Calculated properties

Calculations on Li1 Mg3 O4 Tl1 [Cm] with hybrid DFT (HSE06) yield a unit cell dimension a of 11.37 Å, a b lattice parameter of 3.450 Å, a unit-cell parameter c of 8.004 Å, a theoretical density of 5.072 g/cm³, a mean nearest-neighbour (NN) spacing of 2.044 Å and a lattice parameter β (conventional cell) of 133.4 deg.

With DFT (r2SCAN), we obtain for Cd1 Mg2 O8 Pt2 Zn1 [Imm2] (-1% [010] uniaxial strain) a unit cell dimension a of 6.022 Å, a b lattice parameter of 6.165 Å, a unit-cell parameter c of 8.719 Å, a theoretical density of 7.638 g/cm³, a mean nearest-neighbour (NN) spacing of 2.008 Å and a shortest Mg–X distance (X in the first shell) of 2.024 Å.

With hybrid DFT (HSE06), we obtain for Li4 Ra1 Sb2 [R$\bar{3}$m] a unit cell dimension a of 4.789 Å, a unit-cell parameter c of 26.90 Å, a theoretical density of 4.636 g/cm³, a mean nearest-neighbour (NN) spacing of 2.923 Å, a shortest Sb–X distance (X in the first shell) of 2.784 Å and a maximum first-shell bond length around antimony of 3.031 Å.

With hybrid DFT (HSE06), we obtain for Ag4Au2TaNbS8 [P-4m2] (-1% biaxial strain in the (001) plane) a unit cell dimension a of 8.627 Å, a unit-cell parameter c of 5.930 Å, a theoretical density of 5.101 g/cm³, a mean nearest-neighbour (NN) spacing of 2.404 Å, a shortest S–X distance (X in the first shell) of 2.325 Å and a maximum first-shell bond length around sulfur of 2.557 Å.

With DFT (r2SCAN), we obtain for CaTi2Ir2 [I4/mmm] (at 2.5 GPa) a unit cell dimension a of 4.199 Å, a unit-cell parameter c of 10.80 Å, a theoretical density of 9.074 g/cm³, a mean nearest-neighbour (NN) spacing of 2.670 Å, a shortest Ti–X distance (X in the first shell) of 2.528 Å and a maximum first-shell bond length around titanium of 2.528 Å.

Calculations on Cl2 Se2 Th1 [C2/m] (under biaxial strain of -3% in the (001) plane) with r2SCAN+D3(BJ) yield a unit cell dimension a of 6.737 Å, a b lattice parameter of 12.95 Å, a unit-cell parameter c of 6.951 Å, a theoretical density of 5.373 g/cm³, a mean nearest-neighbour (NN) spacing of 2.599 Å and a shortest Cl–X distance (X in the first shell) of 2.757 Å.

With hybrid DFT (HSE06), we obtain for Cs2 F5 Mo1 [P4/mmm] (remark: not the ground state) a unit cell dimension a of 6.756 Å, a unit-cell parameter c of 4.167 Å, a theoretical density of 3.988 g/cm³ and a mean nearest-neighbour (NN) spacing of 2.329 Å.

Calculations on Hf1 Ni2 Si2 [I4/mmm] with DFT (r2SCAN) yield a unit cell dimension a of 3.723 Å, a unit-cell parameter c of 9.624 Å, a theoretical density of 8.762 g/cm³ and a mean nearest-neighbour (NN) spacing of 2.371 Å.